CaCu₂Zn₃ (space group P6/mmm), neutral copper vacancy (V_Cu), 36-site supercell, all Δμ = 0 relative to the elemental phases
functional: PBEsol
energy of formation: 0.82 eV

Hg3S2Se (space group Cm), neutral Se vacancy, 36-atom cell, from the pure elements
functional: r2SCAN
energy of formation: 1.53 eV

CaCu₆Pd₆ (space group C2/m), neutral palladium vacancy (V_Pd) (site 2 of 3), 26-site supercell, all Δμ = 0 relative to the elemental phases
functional: LDA
remark: doubtful: it includes the strain energy of another functional's geometry
energy of formation: 1.97 eV

Ge₂SSb₄Te₇ (space group Cm), neutral tellurium vacancy (V_Te) (site 2 of 7), 42-site supercell, all Δμ = 0 relative to the elemental phases
functional: LDA
remark: doubtful: it includes the strain energy of another functional's geometry
energy of formation: 1.74 eV

Ge₂HfNi₂ (space group P4/nmm), neutral nickel vacancy (V_Ni) (5-fold site), 40-site supercell, all Δμ = 0 relative to the elemental phases
functional: r2SCAN
energy of formation: 1.22 eV

In3Ga3SeTe5 (space group Cm), neutral Ga vacancy (site 3 of 3), 36-atom cell, from the pure elements
functional: OFR2
remark: doubtful: it includes the strain energy of another functional's geometry
energy of formation: 2.11 eV

NaCl-type InTe, neutral indium vacancy (V_In), 32-atom host supercell, In-rich regime
functional: r2SCAN
energy of formation: 0.38 eV

Pd₃Pt₃Zn (space group P6₃/m), neutral platinum vacancy (V_Pt), 28-site supercell, all Δμ = 0 relative to the elemental phases
functional: HSE06
remark: doubtful: it includes the strain energy of another functional's geometry
energy of formation: 0.97 eV